Computed values

Q: What does GGA-PBEsol give for Zr on the Y site in YKSiS4 in P2_1 (1 in 4)?
A: The net spin moment of the cell is 1 μB and the largest spin moment on one atom is 0.486 μB.

Q: What does GGA-PBEsol give for a neutral In vacancy (site 2 of 3) in AlIn3N4 in Pmn2_1 (32-atom cell) (remark: doubtful: the moment doesn't fit the electron count, so bands are partly filled on this k-mesh)?
A: The net spin moment of the cell is 2.879 μB and the largest spin moment on one atom is 0.561 μB.

Task: estimate the r2SCAN+D4 result for In on the Zn site (next to 2 S and 2 Se) in Zn3Cd2S2Se3 in Imm2 (1 in 9) (remark: doubtful: the moment doesn't fit the electron count, so bands are partly filled on this k-mesh).
Answer: net spin moment of the cell 0.873 μB and largest spin moment on one atom 0.211 μB

Q: What does GAM give for a neutral P vacancy in ZnCuP2O7 in C2 (33-atom cell)?
A: The net spin moment of the cell is 6 μB and the largest spin moment on one atom is 1.379 μB.

Q: What does TPSS give for a neutral Te-on-Cd antisite in Pb2CdSTe2 in P-3m1 (24-atom cell) (remark: doubtful)?
A: The net spin moment of the cell is 0.432 μB and the largest spin moment on one atom is 0.082 μB.

Q: What does LDA give for Bi substituting for Se in zinc-blende MgSe in F-43m (1 in 27)?
A: The net spin moment of the cell is 0.997 μB and the largest spin moment on one atom is 0.306 μB.

Q: What does r²SCAN give for neutral As on the Se site in a sheet of AsSeCl (36-atom cell) (remark: doubtful)?
A: The net spin moment of the cell is 1 μB.

Task: estimate the r2SCAN+D3(BJ) result for Sb on the Se site (site 2 of 3) in Ba6SSe5 in C2/m (1 in 20).
Answer: net spin moment of the cell 1 μB and largest spin moment on one atom 0.593 μB

Task: estimate the r2SCAN+D3(BJ)-ATM result for Sb on the Zn site (site 1 of 2) in Zn2BeMgTe4 in P3m1 (1 in 8).
Answer: net spin moment of the cell 1 μB and largest spin moment on one atom 0.364 μB

Task: estimate the r2SCAN+D4 result for Cu on the Zn site in ZnK2Br4 in P2_1/m (25% Cu).
Answer: net spin moment of the cell 1 μB and largest spin moment on one atom 0.512 μB

Task: estimate the r2SCAN+D3(BJ)-ATM result for Cu substituting for Mg in MgTiF6 in Fm-3m (1 in 8).
Answer: net spin moment of the cell 1 μB and largest spin moment on one atom 0.833 μB

Q: What does r²SCAN give for Ge on the Cu site in delafossite CuLaO2 in R-3m (1 in 8)?
A: The net spin moment of the cell is 1 μB and the largest spin moment on one atom is 0.108 μB.

Q: What does r²SCAN give for Hg on the In site (site 3 of 3) in GaIn6YN8 in P-42m (1 in 12)?
A: The net spin moment of the cell is 1 μB and the largest spin moment on one atom is 0.164 μB.

Q: What does r²SCAN give for a neutral O vacancy (site 2 of 4) in VHfSi2O7 in C2 (33-atom cell)?
A: The net spin moment of the cell is 9 μB and the largest spin moment on one atom is 2.409 μB.

Q: What does WC give for Lu on the Zr site in Zr2FeAgF11 in C2/m (1 in 4)?
A: The net spin moment of the cell is 9 μB and the largest spin moment on one atom is 3.962 μB.

Q: What does BEEF-vdW give for a neutral Li interstitial in MnAt2 in C2/m (36-atom cell) (remark: doubtful)?
A: The net spin moment of the cell is 0.003 μB and the largest spin moment on one atom is 4.344 μB.

Task: estimate the LDA result for a neutral Al self-interstitial in Al3Ga4As7 in Imm2 (28-atom cell) (remark: doubtful).
Answer: net spin moment of the cell 0.308 μB and largest spin moment on one atom 0.127 μB

Task: estimate the DD-r2SCANH result for Bi on the Hf site in tetragonal perovskite HfSrO3 (1 in 8) (remark: doubtful).
Answer: net spin moment of the cell 0.500 μB and largest spin moment on one atom 0.112 μB

Task: estimate the rVV10 result for Li on the vanadium site (4-fold site) in β-V2O5 (1 in 8).
Answer: net spin moment of the cell 4 μB and largest spin moment on one atom 0.969 μB

Q: What does GGA-PBEsol give for a neutral F interstitial in Sc2InF7 in Cmmm (30-atom cell)?
A: The net spin moment of the cell is 1 μB and the largest spin moment on one atom is 0.281 μB.

Q: What does r²SCAN give for Ti on the vanadium site in VTaO5 in P4/nmm (1 in 4)?
A: The net spin moment of the cell is 0.934 μB and the largest spin moment on one atom is 0.090 μB.

Task: estimate the LDA result for Co substituting for Ru in OsRuP4 in P2/m (1 in 8) (remark: doubtful: the moment doesn't fit the electron count, so bands are partly filled on this k-mesh).
Answer: net spin moment of the cell 0.895 μB and largest spin moment on one atom 0.493 μB

Task: estimate the vdW-DF result for Ni on the Li site (site 1 of 3) in beta-TaLi3O4 (1 in 12).
Answer: net spin moment of the cell 1 μB and largest spin moment on one atom 0.902 μB

Q: What does r²SCAN give for Pb on the W site in 2H-WTe2 (1 in 8) (remark: doubtful: the moment doesn't fit the electron count, so bands are partly filled on this k-mesh)?
A: The net spin moment of the cell is 1.458 μB and the largest spin moment on one atom is 0.388 μB.

Q: What does rVV10 give for a neutral H interstitial defect in AlBr4 in P-1 (30-atom cell)?
A: The net spin moment of the cell is 1 μB and the largest spin moment on one atom is 0.773 μB.

Task: estimate the r²SCAN result for Sb on the Al site in γ′-AlNi3 (1 in 8) (remark: doubtful).
Answer: net spin moment of the cell 6.27 μB

Q: What does TM give for Pd substituting for Cu in stannite Cu2HgGeS4 in I-42m (1 in 8) (remark: doubtful)?
A: The net spin moment of the cell is 0.407 μB and the largest spin moment on one atom is 0.173 μB.

Q: What does r2SCAN+rVV10 give for Zn substituting for In (next to 1 P and 3 S) in In5P3S3 in Pm (1 in 15)?
A: The net spin moment of the cell is 1 μB and the largest spin moment on one atom is 0.410 μB.

Q: What does HLE16 give for a neutral Pd vacancy in a sheet of Pd2Se3 (20-atom cell) (remark: doubtful)?
A: The net spin moment of the cell is 1.999 μB.

Task: estimate the TASK result for U2SiGeO7N in P1 (far pair).
Answer: net spin moment of the cell 6.013 μB and largest spin moment on one atom 1.670 μB

Task: estimate the PBEsol+U+D3 result for Mg on the Cu site in orthorhombic CuGeO3 (12.5% Mg) (remark: not the ground state; doubtful).
Answer: net spin moment of the cell 3 μB and largest spin moment on one atom 0.693 μB

Task: estimate the r²SCAN result for Ag on the Al site (site 1 of 2) in rhombohedral Al4C3 (1 in 16) (remark: doubtful: the moment doesn't fit the electron count, so bands are partly filled on this k-mesh).
Answer: net spin moment of the cell 0.625 μB and largest spin moment on one atom 0.112 μB